Calculated properties

Ca3Rh9Sn3Si2 in P-62m
functional: r2SCAN
DOS(E_F) (with SOC): 0.36 per eV per atom